We ran r2SCAN molecular dynamics on one impact of a neutral 50 eV Kr atom on fluorinated monoclinic HfO2(-111), with 18.3 F per nm² (incident along the normal, on a line that passes 1.14 Å from F 1.0 Å above the top and 1.30 Å from Hf 0.5 Å below the top, slab at 0 K, depths below the host's highest atom, negative above it) (remark: one trajectory, not a mean) and found that its lattice kinetic energy of the slab at time 1.2 fs is 0.00 eV, its lattice kinetic energy of the slab at time 7.3 fs is 0.00 eV, its lattice kinetic energy of the slab at time 13.4 fs is 0.05 eV, its lattice kinetic energy of the slab at time 19.6 fs is 1.39 eV, its lattice kinetic energy of the slab at time 26.4 fs is 7.24 eV and its lattice kinetic energy of the slab at time 34.1 fs is 6.78 eV.